DFT results

With DFT (r2SCAN), we obtain for ZnO in the wurtzite structure ((0001) film, -1% biaxial strain, homogeneous polarization switching via the h-BN-like structure) (remark: not checked against measurements) a ferroelectric switching energy barrier of 306.3 meV per formula unit.
Calculations on the reaction CH2C(O)CHC(CH)O* → CH2C(O)CHCO* + CH* on Rh(111) with rev-vdW-DF2 (remark: this method missed its lab check) yield a forward activation barrier from the adsorbed reactant of 0.52 eV.
With r2SCAN+rVV10, we obtain for rocksalt-structured GaN with 4.17% of its cation sites taken by Zn and 4.17% by Si (fully relaxed Ga<sub>44</sub>Zn<sub>2</sub>Si<sub>2</sub>N<sub>48</sub> supercell, one special quasi-random structure) a mean Bader charge on Ga atoms of 1.76 e, a mean Bader charge on Si atoms of 3.10 e, a mean Bader charge on Zn atoms of 1.23 e and a mean Bader charge on N atoms of -1.80 e.
With rev-vdW-DF2, we obtain for a cluster of 5 Co atoms on adsorbate-free Si(100) in the p(2×2) buckled-dimer reconstruction (minimum-energy configuration found, non-reacted with the surface) (remark: the same calculation in r2SCAN+rVV10 missed its lab check; an atom lies within the surface; rests on an intact structure that is metastable against reacting with the surface; its magnetic state differs between methods) a cluster binding energy per atom vs. separated adatoms on the surface (positive = bound) of 0.31 eV, an energy per atom relative to the bulk metal of 0.53 eV, a per-atom atomization energy of the supported cluster, to free atoms and the bare surface of 4.64 eV and a fragmentation energy, N → 3 + 2 atoms, both fragments adsorbed of 1.86 eV.
Calculations on a layer of adsorbed SiH on silicon-terminated NiSi<sub>2</sub> (111) (slab cell with a surface area of 1.15 nm²) with rev-vdW-DF2 (remark: not checked against measurements; the surface itself rearranges; at best metastable in rev-vdW-DF2) yield an average formation energy per adsorbed species at 12.2 per square nanometre, relative to SiH<sub>4</sub> and H<sub>2</sub> in the gas phase of 0.03 eV.
With r2SCAN+rVV10, we obtain for a freestanding HfO<sub>2</sub> membrane with (010) faces and 6 cation layers, derived from the polar oIII polymorph (Pca2_1) (c as the polar axis, biaxial strain of -3%, no adsorbates) (remark: not checked against measurements) a mean metal–ligand bond distance ⟨d⟩ in metal layer 1 numbered from the surface and averaged over the two faces of 2.050 angstrom, a mean metal–ligand bond distance ⟨d⟩ in metal layer 2 numbered from the surface and averaged over the two faces of 2.084 angstrom and a mean metal–ligand bond distance ⟨d⟩ in metal layer 3 numbered from the surface and averaged over the two faces of 2.113 angstrom.
Calculations on O<sub>N</sub>–Ga<sub>Al</sub> in AlN (minimum-energy configuration at every charge state) with DD-r2SCAN (remark: not checked against measurements) yield a (+/-) charge transition level above the VBM of 5.17 eV, a pressure dependence of the (+1/-1) level above E<sub>V</sub>, d(E<sub>T</sub> − E<sub>V</sub>)/dP of 17 meV/GPa and a ∂(E<sub>CBM</sub> − ε(+1/-1))/∂P of 27 meV/GPa.
With rev-vdW-DF2, we obtain for hydrogen adatom on oxygen-precovered ruthenium (10-15) (11.8 × 10¹⁴ O atoms/cm²) (slab cell with a surface area of 1.35 nm²) (remark: the search may have missed a lower arrangement of the layer) a q<sub>Bader</sub>(ads) of -0.21 e, a Δφ on adsorption of -0.15 eV and a maximum harmonic vibrational wavenumber of the adsorbate of 1271 cm-1.